P42/nmc tetragonal HfO₂ containing 6.25% lanthanum and 6.25% niobium on the metal sites, Hf₂₈La₂Nb₂O₆₄ SQS supercell, one configuration, matched to the polar phase's (001) plane at 0% biaxial strain, own lowest-energy orientation / r²SCAN+rVV10 (remark: not checked against measurements; the tetragonal cell is distorted, and is tetragonal only on average) / shortest edge of the pseudocubic cell 5.058 Å / middle edge of the pseudocubic cell 5.097 Å / longest edge of the pseudocubic cell 5.257 Å
HfO₂, o-phase, Pbca, antipolar, -2% biaxial strain relative to the polar phase's (101) plane, lowest-energy orientation for this phase / LDA (remark: not checked against measurements) / shortest edge of the pseudocubic cell 4.878 Å / middle edge of the pseudocubic cell 4.986 Å / longest edge of the pseudocubic cell 5.170 Å
tetragonal (P42/nmc) Hf₀.₅Zr₀.₅O₂ co-doped with Y on 6.25% and Sc on 6.25% of the cation sites, with compensating vacancies on 3.12% of the O sites, zero external stress, random alloy modelled by one Hf₁₄Zr₁₄Y₂Sc₂O₆₂ SQS / r²SCAN+rVV10 (remark: not checked against measurements) / shortest edge of the pseudocubic cell 5.085 Å / middle edge of the pseudocubic cell 5.086 Å / longest edge of the pseudocubic cell 5.144 Å
non-polar orthorhombic (Pbcn) HfO2 with Sn on 6.25% of the cation sites and uncompensated vacancies on 1.56% of the O sites, stress-free, one quasi-random Hf30Sn2O63 cell / LDA (remark: not checked against measurements) / shortest edge of the pseudocubic cell 4.884 Å / middle edge of the pseudocubic cell 5.144 Å / longest edge of the pseudocubic cell 5.632 Å